DFT results

| Crystal | System | Theory | Remark | Result |
|---|---|---|---|---|
| Si-rich a-SiN:H with 13 at.% H (Si52N56H16 model) | reaction Si-H + HCl → Si-Cl + H2 of one molecule with one Si-H bond, mean over 3 typical bonds | r2SCAN+rVV10 | barely checked against measurements; the glass is a bond-switching model; probably about 0.2 eV too low, to judge by coupled cluster on molecules; many such bonds gave no path; at some sites a higher saddle may lie on the way | energy of the activated complex relative to the free gas and the bare glass 1.37 eV; ETS − E(lowest state of the molecule beside the bond) 1.40 eV |
| hydrogenated amorphous silicon carbide (SiC:H) with 42% H (modelled as Si40C44H60) | reaction Si-CH3 + H2S → Si-SH + CH4 of one molecule with one Si-CH3 bond, at one 1.89 Å bond picked as typical, with the attacked Si bonded to 4 C, and the leaving C to 3 H and 1 Si at angles of 111°, 111° and 112° to the bond | PBE0-D3(BJ) on r2SCAN+rVV10 geometries | barely checked against measurements; the glass is a bond-switching model; probably about 0.2 eV too low, to judge by coupled cluster on molecules | energy of the activated complex relative to the free gas and the bare glass 2.30 eV; ETS − E(lowest state of the molecule beside the bond) 1.68 eV |
| InGaZnO4 with an amorphous structure | reaction In-O + NH3 → In-NH2 + H-O of one molecule with one In-O bond, at one 2.19 Å bond picked as typical, with the attacked In bonded to 6 O, and the leaving O to 4 In at angles of 108°, 112° and 139° to the bond | r2SCAN+rVV10 | barely checked against measurements; a learned potential made the glass; probably about 0.2 eV too low, to judge by coupled cluster on molecules; the search is unsure in glasses with a metal; the attacked bond doesn't fully break | energy of the activated complex relative to the free gas and the bare glass 2.23 eV; ETS − E(lowest state of the molecule beside the bond) 1.13 eV |
| BSG dielectric containing four boron atoms per 15 silicon atoms (represented by Si30B8O72) | reaction Si-O + NH3 → Si-NH2 + H-O of one molecule with one Si-O bond, at one 1.61 Å bond picked as typical, with the attacked Si bonded to 4 O, and the leaving O to 2 Si at an angle of 148° to the bond | r2SCAN on r2SCAN+rVV10 geometries | barely checked against measurements; the glass is a bond-switching model; probably about 0.2 eV too low, to judge by coupled cluster on molecules | energy of the activated complex relative to the free gas and the bare glass 1.68 eV; ETS − E(lowest state of the molecule beside the bond) 1.92 eV |
| α-cristobalite SiO2(101) surface with 4.9 single silanol groups/nm² | reaction Zn-O-H* + SiH(NMe2)3 → Zn-O-SiH(NMe2)2* + HNMe2 (next cycle's ligand exchange; following O-H* + ZnMe2 → O-ZnMe* + CH4 and then O-ZnMe* + H2O → O-Zn(OH)* + CH4; the grafted Zn is bonded to one O and one OH of the surface), 1.63 nm² cell | RPBE//r2SCAN+rVV10 | r2SCAN+rVV10 missed its lab check on barriers; a higher saddle may lie on the way; the barrier may be largely the molecule's release from another site; the reference surface relaxed to a lower form | E(TS) − E(separated reactants) 0.44 eV |
| GeSe with an amorphous structure | reaction Ge-Ge + HCl → Ge-Cl + H-Ge of one molecule with one Ge-Ge bond, lowest found in a search over such bonds | r2SCAN on r2SCAN+rVV10 geometries | barely checked against measurements; a learned potential made the glass; probably about 0.2 eV too low, to judge by coupled cluster on molecules; the molecule may have easier ways to react; the attacked bond doesn't fully break | energy of the activated complex relative to the free gas and the bare glass 0.99 eV |
| organosilicate glass (SiCOH) with one methyl group to three Si (modelled as Si30C10O55H30) | reaction Si-CH3 + CH3OH → Si-OCH3 + CH4 of one molecule with one Si-CH3 bond, at one 1.83 Å bond picked as typical, with the attacked Si bonded to O at 1.61, O at 1.63, O at 1.65 and C at 1.83 Å, and the leaving C to 3 H and 1 Si at angles of 110°, 111° and 112° to the bond | rev-vdW-DF2 on r2SCAN+rVV10 geometries | barely checked against measurements; the glass is a bond-switching model; probably about 0.2 eV too low, to judge by coupled cluster on molecules | energy of the activated complex relative to the free gas and the bare glass 1.73 eV; ETS − E(lowest state of the molecule beside the bond) 2.19 eV |
| hydrogen-free silicon oxycarbide glass with 9 atomic percent carbon (simulated as Si42C10O64) | reaction Si-O + HBr → Si-Br + H-O of one molecule with one Si-O bond, mean over 3 typical bonds | r2SCAN on r2SCAN+rVV10 geometries | barely checked against measurements; the glass is a bond-switching model; probably about 0.2 eV too low, to judge by coupled cluster on molecules; at some sites the attacked bond doesn't fully break | energy of the activated complex relative to the free gas and the bare glass 2.23 eV; ETS − E(lowest state of the molecule beside the bond) 2.36 eV |
| porous OSG low-k dielectric (SiCOH) with Si:CH3 = 3:2 (represented by Si27C18O45H54) | reaction Si-CH3 + CH3OH → Si-OCH3 + CH4 of one molecule with one Si-CH3 bond, mean over 3 typical bonds | PBE0-D3(BJ) on r2SCAN+rVV10 geometries | barely checked against measurements; the glass is a bond-switching model; probably about 0.2 eV too low, to judge by coupled cluster on molecules | energy of the activated complex relative to the free gas and the bare glass 1.77 eV; ETS − E(lowest state of the molecule beside the bond) 2.26 eV |
| CaMgSi2O6 with an amorphous structure | reaction Mg-O + NH3 → Mg-NH2 + H-O of one molecule with one Mg-O bond, lowest found in a search over such bonds | r2SCAN on r2SCAN+rVV10 geometries | barely checked against measurements; a learned potential made the glass; probably about 0.2 eV too low, to judge by coupled cluster on molecules; the search is unsure in glasses with a metal; not counting bonds whose product is barely a minimum | energy of the activated complex relative to the free gas and the bare glass 1.09 eV |
| a-Si:H (10% H, H12Si108 cell) | reaction Si-H + HCl → Si-Cl + H2 of one molecule with one Si-H bond, at one 1.5 Å bond picked for a low product, with the attacked Si bonded to 1 H and 3 Si, and the leaving H to 1 Si | r2SCAN on r2SCAN+rVV10 geometries | barely checked against measurements; a learned potential made the glass; some cells of the glass have a lower form; probably about 0.2 eV too low, to judge by coupled cluster on molecules | energy of the activated complex relative to the free gas and the bare glass 1.33 eV |
| clean (2×2)-reconstructed InN(0001) with indium adatoms | reaction GeH4(g) → GeH3* + H* (dissociative adsorption; GeH3 goes to the In rest atom and H to the In adatom) at an adatom and the nearest rest atom (bare In and bare In), 1.30 nm² cell | rev-vdW-DF2//r2SCAN+rVV10 | r2SCAN+rVV10 missed its lab check on barriers; its electronic state is in doubt; the path was followed in a higher electronic state | apparent barrier referenced to separated reactants 0.22 eV; reverse activation barrier Ea(rev) 1.36 eV |
| (111) surface of silicon with one Cl atop every top-layer Si atom | etch step (*Si)3SiCl + Br(g) → (*Si)2SiBrCl + *Si• (Br• breaking the Si-Si back bond), 1.15 nm² cell | HSE06-D3(BJ)//r2SCAN+rVV10 with a ωB97M-V cluster correction | r2SCAN+rVV10 missed its lab check on barriers; semilocal DFT tends to lower or remove radicals' barriers; without the halogen atom's spin-orbit coupling | energy of the TS referenced to the separated reactants 1.24 eV |
| organosilicate glass (SiCOH) with CH2 as a quarter of its bridges (modelled as Si32C16O48H32) | reaction Si-O + H2S → Si-SH + H-O of one molecule with one Si-O bond, lowest found in a search over such bonds | rev-vdW-DF2 on r2SCAN+rVV10 geometries | barely checked against measurements; the glass is a bond-switching model; probably about 0.2 eV too low, to judge by coupled cluster on molecules | energy of the activated complex relative to the free gas and the bare glass 1.30 eV |
| Ga2O3 with an amorphous structure | reaction Ga-O + H2 → Ga-H + H-O of one molecule with one Ga-O bond, at one 1.84 Å bond picked as typical, with the attacked Ga bonded to 5 O, and the leaving O to 3 Ga at angles of 99° and 129° to the bond | r2SCAN+rVV10 | barely checked against measurements; a learned potential made the glass; other bonds change too; probably about 0.2 eV too low, to judge by coupled cluster on molecules; the search is unsure in glasses with a metal; reducing the cations instead may be far more favourable; the attacked bond doesn't fully break | energy of the activated complex relative to the free gas and the bare glass 2.11 eV; ETS − E(lowest state of the molecule beside the bond) 2.08 eV |
| hydroxylated monoclinic HfO2(-111) surface bearing 2.3 terminal OH and 2.3 bridging OH per nm² | reaction O-H* + NbF5 → O-NbF4* + HF (first ligand exchange), 1.31 nm² cell | r2SCAN+rVV10 | this method missed its lab check on barriers | E(TS) − E(separated reactants) -2.57 eV; reverse activation energy relative to the adsorbed products 0.01 eV |
| amorphous Si46N32C26H28 (SiCN:H, [H] = 21 at.%) | reaction Si-H + H2 → Si-H + H2 of one molecule with one Si-H bond, at one 1.49 Å bond picked for a low transition state, with the attacked Si bonded to 1 H, 1 N and 2 C, and the leaving H to 1 Si | rev-vdW-DF2 on r2SCAN+rVV10 geometries | barely checked against measurements; the glass is a bond-switching model; other bonds change too; this glass's gap and easiest reactions may be those of defects; probably about 0.2 eV too low, to judge by coupled cluster on molecules | energy of the activated complex relative to the free gas and the bare glass 2.11 eV; ETS − E(lowest state of the molecule beside the bond) 2.29 eV |
| Hf2Si2O5N2 with an amorphous structure | reaction Si-O + HBr → Si-Br + H-O of one molecule with one Si-O bond, at one 1.6 Å bond picked for a low transition state and for a low product, with the attacked Si bonded to 3 O and 1 N, and the leaving O to 1 Si and 1 Hf at an angle of 137° to the bond | rev-vdW-DF2 on r2SCAN+rVV10 geometries | barely checked against measurements; a learned potential made the glass; probably about 0.2 eV too low, to judge by coupled cluster on molecules; the search is unsure in glasses with a metal; the highest of 2 saddles; the attacked bond doesn't fully break | energy of the activated complex relative to the free gas and the bare glass 0.99 eV |
| SnO2 with an amorphous structure | reaction Sn-O + H2O → Sn-OH + H-O of one molecule with one Sn-O bond, mean over 3 typical bonds | PBE0-D3(BJ) on r2SCAN+rVV10 geometries | barely checked against measurements; a learned potential made the glass; probably about 0.2 eV too low, to judge by coupled cluster on molecules; the search is unsure in glasses with a metal; many such bonds gave no path; at some sites the attacked bond doesn't fully break; at some sites it includes a lasting rearrangement of the glass | energy of the activated complex relative to the free gas and the bare glass 1.94 eV |
| As2Se3 with an amorphous structure | reaction Se-Se + H2O → Se-OH + H-Se of one molecule with one Se-Se bond, at one 2.31 Å bond picked as typical, with the attacked Se bonded to 1 Se and 1 As, and the leaving Se to 1 Se and 1 As at an angle of 103° to the bond | PBE0-D3(BJ) on r2SCAN+rVV10 geometries | barely checked against measurements; a learned potential made the glass; other bonds change too; probably about 0.2 eV too low, to judge by coupled cluster on molecules | energy of the activated complex relative to the free gas and the bare glass 1.54 eV; ETS − E(lowest state of the molecule beside the bond) 2.11 eV |
| amorphous Si2N2O | reaction Si-N + H2S → Si-SH + H-N of one molecule with one Si-N bond, at one 1.72 Å bond picked for a low transition state, with the attacked Si bonded to 1 O and 3 N, and the leaving N to 3 Si at angles of 87° and 122° to the bond | r2SCAN on r2SCAN+rVV10 geometries | barely checked against measurements; a learned potential made the glass; probably about 0.2 eV too low, to judge by coupled cluster on molecules; the attacked bond doesn't fully break | energy of the activated complex relative to the free gas and the bare glass 1.63 eV; ETS − E(lowest state of the molecule beside the bond) 0.87 eV |
| LaAlO3 with an amorphous structure | reaction La-O + H2 → La-H + H-O of one molecule with one La-O bond, at one 2.4 Å bond picked for a low transition state, with the attacked La bonded to 7 O, and the leaving O to 1 Al and 2 La at angles of 102° and 125° to the bond | rev-vdW-DF2 on r2SCAN+rVV10 geometries | barely checked against measurements; a learned potential made the glass; probably about 0.2 eV too low, to judge by coupled cluster on molecules; the search is unsure in glasses with a metal | energy of the activated complex relative to the free gas and the bare glass 0.47 eV; ETS − E(lowest state of the molecule beside the bond) 0.10 eV |
| Si40O70 model of amorphous SiOₓ with x = 1.75 | reaction Si-Si + H2 → Si-H + H-Si of one molecule with one Si-Si bond, lowest found in a search over such bonds | r2SCAN on r2SCAN+rVV10 geometries | barely checked against measurements; the glass is a bond-switching model; probably about 0.2 eV too low, to judge by coupled cluster on molecules | energy of the activated complex relative to the free gas and the bare glass 2.35 eV |
| phosphosilicate glass (PSG) with P:Si = 1:8 (Si32P4O74 model) | reaction P=O + HCl → P(Cl)-OH of one molecule with one P=O bond, at one 1.45 Å bond picked as typical, with the attacked P bonded to O at 1.45, O at 1.55, O at 1.55 and O at 1.59 Å, and the double bond's O to 1 P | r2SCAN on r2SCAN+rVV10 geometries | barely checked against measurements; the glass is a bond-switching model; probably about 0.2 eV too low, to judge by coupled cluster on molecules | energy of the activated complex relative to the free gas and the bare glass 1.47 eV; ETS − E(lowest state of the molecule beside the bond) 1.51 eV |
| amorphous Si3N4 surface terminated with 4.3 NH2 and 4.3 NH per nm² | etch step (*N)2(*NH)SiF + HF(g) + HF(g) → (*N)(*NH)SiF2 + *NH + HF(g) (HF breaking the Si-N back bond (to *N), with a second HF as the proton's relay), at the Si that starts bonded to F at 1.61, N at 1.70, N at 1.78 and N at 1.82 Å, whose 1.78 Å bond breaks, 1.16 nm² cell | HSE06-D3(BJ)//r2SCAN+rVV10 | r2SCAN+rVV10 missed its lab check on barriers; a higher saddle may lie on the way; its edge-sharing tetrahedra may be unusually reactive; one patch of a glass that a learned potential made; one site of one small amorphous model; the surface is metastable, as it has a lower form | ΔE‡ measured from the separated reactants 0.02 eV; reverse activation energy relative to the adsorbed products 1.86 eV |
| amorphous GeS2 | reaction Ge-S + NH3 → Ge-NH2 + H-S of one molecule with one Ge-S bond, at one 2.42 Å bond picked for a low product, with the attacked Ge bonded to 2 S, and the leaving S to 2 Ge at an angle of 89° to the bond | rev-vdW-DF2 on r2SCAN+rVV10 geometries | barely checked against measurements; a learned potential made the glass; probably about 0.2 eV too low, to judge by coupled cluster on molecules; the highest of 2 saddles; includes a lasting rearrangement of the glass | energy of the activated complex relative to the free gas and the bare glass 0.44 eV |
| amorphous Zr2Al2O7 | reaction Zr-O + HBr → Zr-Br + H-O of one molecule with one Zr-O bond, at one 2.19 Å bond picked as typical, with the attacked Zr bonded to 7 O, and the leaving O to 1 Al and 3 Zr at angles of 101°, 105° and 114° to the bond | PBE0-D3(BJ) on r2SCAN+rVV10 geometries | barely checked against measurements; a learned potential made the glass; other bonds change too; probably about 0.2 eV too low, to judge by coupled cluster on molecules; the search is unsure in glasses with a metal; the highest of 2 saddles; the attacked bond doesn't fully break | energy of the activated complex relative to the free gas and the bare glass 3.79 eV; ETS − E(lowest state of the molecule beside the bond) 0.25 eV |
| amorphous HfAl2O5 | reaction Al-O + H2 → Al-H + H-O of one molecule with one Al-O bond, mean over 3 typical bonds | r2SCAN+rVV10 | barely checked against measurements; a learned potential made the glass; probably about 0.2 eV too low, to judge by coupled cluster on molecules; the search is unsure in glasses with a metal; many such bonds gave no path; at some sites the attacked bond doesn't fully break | energy of the activated complex relative to the free gas and the bare glass 2.60 eV |
| adsorbate-free TiN(100) | reaction CoCp(CO)2 → Co(C5H5)(CO)* + CO* (dissociative adsorption), 1.16 nm² cell | rev-vdW-DF2//r2SCAN+rVV10 | r2SCAN+rVV10 missed its lab check on barriers | apparent barrier referenced to separated reactants -0.68 eV; reverse activation barrier Ea(rev) 0.01 eV |
| La2Si2O7 with an amorphous structure | reaction La-O + H2 → La-H + H-O of one molecule with one La-O bond, at one 2.64 Å bond picked as typical, with the attacked La bonded to 8 O, and the leaving O to 1 Si and 3 La at angles of 94°, 98° and 113° to the bond | r2SCAN on r2SCAN+rVV10 geometries | barely checked against measurements; a learned potential made the glass; other bonds change too; probably about 0.2 eV too low, to judge by coupled cluster on molecules; the search is unsure in glasses with a metal; the attacked bond doesn't fully break | energy of the activated complex relative to the free gas and the bare glass 2.19 eV; ETS − E(lowest state of the molecule beside the bond) 2.03 eV |
| Si44O66 model of amorphous SiOₓ with x = 1.5 | reaction Si-O + H2 → Si-H + H-O of one molecule with one Si-O bond, at one 1.66 Å bond picked for a low transition state, with the attacked Si bonded to 3 O and 1 Si, and the leaving O to 2 Si at an angle of 121° to the bond | PBE0-D3(BJ) on r2SCAN+rVV10 geometries | barely checked against measurements; the glass is a bond-switching model; probably about 0.2 eV too low, to judge by coupled cluster on molecules | energy of the activated complex relative to the free gas and the bare glass 1.91 eV; ETS − E(lowest state of the molecule beside the bond) 2.00 eV |
| Si28B6P4O75 glass (a borophosphosilicate with Si, B and P in the atomic proportions 14:3:2) | reaction Si-O + CH3OH → Si-OCH3 + H-O of one molecule with one Si-O bond, mean over 3 typical bonds | r2SCAN on r2SCAN+rVV10 geometries | barely checked against measurements; the glass is a bond-switching model; probably about 0.2 eV too low, to judge by coupled cluster on molecules; at some sites a higher saddle may lie on the way | energy of the activated complex relative to the free gas and the bare glass 2.05 eV; ETS − E(lowest state of the molecule beside the bond) 1.57 eV |